Tm₃Ni₆Ga₂ [Im3̄m, no. 229]
functional: r2SCAN
D(E_F): 0.55 per eV per atom

Lu₅Sn₃O [P6₃/mcm, no. 193]
functional: r2SCAN
average Bader volume of Lu: 16.1 Å^3
average Bader volume of Sn: 35.6 Å^3
average Bader volume of O: 13.7 Å^3

Sc₂Se₂S [C2/m, no. 12]
functional: r²SCAN shifted to the HSE06 gap
principal refractive index at 589 nm (axis inclined 19° to c): 3.09
refractive index n along [010] at λ = 589 nm: 3.16
index of refraction at 37° to the a-axis for a wavelength of 589 nm: 3.22

BaPdO₂ [P4/mmm, no. 123]
functional: r2SCAN
calculated energy band gap: 0.0 eV

C₁₄H₈Cu₂N₆O [C2/c, no. 15]
functional: HSE06
calculated energy band gap: 1.9 eV

InNb₄O₅F [P4/mmm, no. 123]
functional: r2SCAN
D(E_F): 0.18 per eV per atom

ZrPtZn3 [P21/m]
functional: r2SCAN
D(E_F): 0.46 per eV per atom

BaAc2NpN5 [Immm]
functional: r²SCAN shifted to the HSE06 gap
RI (long-wavelength limit): 2.86
high-frequency relative permittivity: 8.17
refractive index at 589 nm: 3.38
optical anisotropy Δn in the long-wavelength limit: 0.146
double refraction for 589 nm light: 0.141
threshold energy for direct absorption of 1 per micrometer: 1.69 eV